DFT results

PbAs4O12 [R-3]
functional: r2SCAN
density: 4.94 g/cm³
energy above competing phases: 66 meV/atom
cohesive energy: 4.02 eV/atom

sodium scandium nitride NaSc7N7 [P4/mmm]
functional: PBEsol
density: 3.94 g/cm³
energy above competing phases: 94 meV/atom
states at Fermi level: 0.10 per eV per atom